DFT results

Calculations on Zr4AuCu (Cmmm) with GGA-PBEsol yield an elastic-constant Debye temperature TD of 276.7 K.

Calculations on ZrAl2Ga (I4/mmm) with HSE yield an elastic-constant Debye temperature TD of 526.4 K.

Calculations on Rb2TeCl4I2 (I4/m) with GGA-PBEsol yield an elastic-constant Debye temperature TD of 109.2 K.

Calculations on MgRuGa (I4mm) with GGA-PBEsol yield an elastic-constant Debye temperature TD of 392.9 K.

Calculations on Rb2PdF2Br2 (Pmm2) with GGA-PBEsol yield an elastic-constant Debye temperature TD of 151.1 K.

Calculations on CuGa3P2Se2 (P-4m2) with GGA-PBEsol yield an elastic-constant Debye temperature TD of 342.6 K.

Calculations on HfTiMoZn (P4mm) with GGA-PBEsol yield an elastic-constant Debye temperature TD of 286.1 K.

Calculations on Sr2IrRhN2 (Pmmm) with GGA-PBEsol yield an elastic-constant Debye temperature TD of 338.4 K.

With GGA-PBEsol, we obtain for TiPtGe (P-6m2) an elastic-constant Debye temperature TD of 334.5 K.

With GGA-PBEsol, we obtain for TiMo3B4 (Pmm2) an elastic-constant Debye temperature TD of 800.6 K.

With GGA-PBEsol, we obtain for MoIr5 (Cmmm) an elastic-constant Debye temperature TD of 455.5 K.

Calculations on FrAg3S2 (P-3m1) with GGA-PBEsol yield an elastic-constant Debye temperature TD of 123.3 K.

Calculations on Sc2InYN4 (Cmmm) with GGA-PBEsol yield an elastic-constant Debye temperature TD of 642.7 K.

Calculations on FrAlO2 (Fd-3m) with r²SCAN yield an elastic-constant Debye temperature TD of 362.7 K.

Calculations on Na2MnSnCl6 (R3) with HISS yield an elastic-constant Debye temperature TD of 224.8 K.

Calculations on CoPtSi2 (Pmn2_1) with GGA-PBEsol yield an elastic-constant Debye temperature TD of 449.6 K.

With GGA-PBEsol, we obtain for K2PtS2 (Cmc2_1) an elastic-constant Debye temperature TD of 213.5 K.

Calculations on LuGaSe2 (R-3m) with WC yield an elastic-constant Debye temperature TD of 238.6 K.

Calculations on BaPtInSn2 (Imm2) with rev-vdW-DF2 yield an elastic-constant Debye temperature TD of 183.0 K.

With GGA-PBEsol, we obtain for SrTa2S6 (P-31m) an elastic-constant Debye temperature TD of 190.8 K.

Calculations on LiAlS2 (P-3m1) with GGA-PBEsol yield an elastic-constant Debye temperature TD of 537.1 K.

Calculations on Ga2Al2BSb5 (R3m) with GGA-PBEsol yield an elastic-constant Debye temperature TD of 279.4 K.

With GGA-PBEsol, we obtain for MgLaYAl (F-43m) an elastic-constant Debye temperature TD of 300.9 K.

Calculations on LaSc3 (P-6m2) with GGA-PBEsol yield an elastic-constant Debye temperature TD of 254.9 K.